First-principles data

| Compound | Symmetry | System | Functional | Remark | Result |
|---|---|---|---|---|---|
| Ag3In | Pmmn | (001) surface, 10.2 Å film | TM | - | density of states within about 0.2 eV of the Fermi level 0.303 states/eV per atom |
| AuSnSb2 | Cmmm | (100) surface, 8.8 Å film | DFT-r2SCAN | doubtful | density of states within about 0.2 eV of the Fermi level 0.733 states/eV per atom |
| Hf$_5$TaC$_6$(0 1 0) surface | C2/m | 4.9-Å-thick slab | HSEsol | - | density of states within about 0.2 eV of the Fermi level 0.327 states/eV per atom |
| Au6AgIn2 | - | (100) film, about 9 Å thick, with Cd for the outermost In | HSEsol | doubtful | density of states within about 0.2 eV of the Fermi level 0.278 states/eV per atom |
| K$_2$CuO$_2$ | I4/mmm | - | DFT (LDA) | - | density of states within about 0.2 eV of the Fermi level 0.795 states/eV per atom; spin polarisation near the Fermi level -99.99 %; largest spin moment on one atom 0.360 μB |
| YScIr | Pnma | (001) surface, 17.1 Å film | HSEsol | - | density of states within about 0.2 eV of the Fermi level 0.647 states/eV per atom |
| BaIr$_8$P$_4$(1 1 0) surface | I4/m | 22.0-Å-thick slab | DFT-PBEsol | - | density of states within about 0.2 eV of the Fermi level 0.403 states/eV per atom |
| MnAu$_3$ | - | (0001) thin film, roughly 9 Å in thickness, outermost Au sites occupied by Pd | DFT-r2SCAN | doubtful | density of states within about 0.2 eV of the Fermi level 0.387 states/eV per atom; spin polarisation near the Fermi level -15.49 % |
| MgSc$_2$Hf | P4/mmm | - | MGGAC | - | density of states within about 0.2 eV of the Fermi level 0.788 states/eV per atom; mean Fermi velocity 2.863 10⁵ m/s |
| Bi2CuY | P4/nmm, tetragonal | (100) slab, 6.7 Å film | r2SCAN+D3(BJ) | - | density of states within about 0.2 eV of the Fermi level 0.488 states/eV per atom |
| Ni3Sb | Pm-3m | (111) surface, 6.4 Å film | DFT-PBEsol | doubtful: the average over energy may be far from the value at the Fermi level itself, and can even change the other way | density of states within about 0.2 eV of the Fermi level 0.752 states/eV per atom |
| MgSc$_3$Zn | - | (010) thin film, film thickness ca. 10 Å, Miller indices {001} in the underlying tetragonal lattice, Lu substitution at the outermost Sc positions | DFT-PBEsol | - | density of states within about 0.2 eV of the Fermi level 1.055 states/eV per atom |
| Zr4AuGe | P4/mcc | (101) surface, 8.4 Å film | DFT (LDA) | - | density of states within about 0.2 eV of the Fermi level 1.100 states/eV per atom |
| B19 VPt(0 0 1) surface | - | 4.7-Å-thick slab | r2SCAN+SOC | - | density of states within about 0.2 eV of the Fermi level 1.253 states/eV per atom |
| Pd$_3$Se | Cmcm | - | HISS | - | density of states within about 0.2 eV of the Fermi level 0.201 states/eV per atom |
| YAu$_4$Sn | P4/mmm | - | DFT-r2SCAN | - | density of states within about 0.2 eV of the Fermi level 0.343 states/eV per atom |